Calculated properties

HSE06 run on diamond cubic Si, N-Pt pair (N_Si–Pt_Si), charge 0, spin 1/2, about C1 symmetry, nucleus: Si with 3 Si at 2.35 to 2.36 Å and 1 Pt at 2.37 Å, 2.37 Å from the atom with the most spin (remark: this charge is never the stable one) finished: net spin on the atom (in its Voronoi cell) = 0.187 electrons, net s spin on the atom (in its PAW sphere) = 0.017 electrons, net p spin on the atom (in its PAW sphere) = 0.063 electrons
r2SCAN on HSE06 geometries run on alpha-quartz SiO2 in P3_221, P-O pair (P_Si–O_i), charge 0, spin 1/2, about C2 symmetry, nucleus: P with 5 O at 1.57 to 1.65 Å, part of the defect, 1.57 Å from the atom with the most spin finished: net spin on the atom (in its Voronoi cell) = -0.023 electrons
PBEsol on HSE06 geometries run on monoclinic HfO2, Al-N pair (Al_Hf–N_O), charge +1, spin 1/2, on the O site with 3 Hf at a mean 2.08 Å, about C1 symmetry, nucleus: Hf with 7 O at 2.03 to 2.27 Å, 4.38 Å from the atom with the most spin (remark: this charge is never the stable one) finished: net spin on the atom (in its Voronoi cell) = 0.003 electrons
r2SCAN on HSE06 geometries run on 4H-SiC, As-vacancy pair (As_Si–Va_Si), 4H polytype, charge -1, spin 1, on the quasi-cubic site of Si and the quasi-cubic site of Si, about C1 symmetry, nucleus: C with 3 Si at 1.83 to 1.84 Å, with the most spin finished: net spin on the atom (in its Voronoi cell) = 0.665 electrons
HSE06 run on beta-Si3N4, Si-vacancy pair (Si_N–Va_N), charge -3, spin 1/2, on the N site with 3 Si at a mean 1.74 Å and the N site with 3 Si at a mean 1.74 Å, about C1 symmetry, nucleus: Si with 4 N at 1.71 to 1.75 Å, 3.23 Å from the atom with the most spin finished: net spin on the atom (in its Voronoi cell) = 0.017 electrons, net s spin on the atom (in its PAW sphere) = 0.005 electrons, net p spin on the atom (in its PAW sphere) = 0.007 electrons, net d spin on the atom (in its PAW sphere) = 0.002 electrons